Calculated properties

At the r2SCAN meta-GGA level, Cd₄LaSr₃ in #123 shows an average volume per atom of 32.2 Å³ per atom.
According to r2SCAN meta-GGA, Ca₂Pd₄Sb₃Sn in #115 has an average volume per atom of 22.4 Å³ per atom.